We ran PBEsol on a neutral zirconium interstitial in ZrTi2N (space group Cmmm) (36-atom supercell) and found that its density of states within about 0.4 eV of the Fermi energy is 0.634 states/eV per atom.

We ran MS1 on Sc6As4TeS (space group C2/m) and found that its volume per atom is 21 Å3/atom.

We ran r2SCAN+D3(BJ)-ATM on the (010) face of In3Ga2P2As3 (space group Cm) (4.1 Å thin film) and found that its surface energy σ is 0.6 J/m².

When the (110) face of VNi (space group P4/nmm) (10.4 Å thin film) is calculated with HSE06 (remark: doubtful: it includes the strain energy of another functional's geometry), the surface energy σ is 2.6 J/m².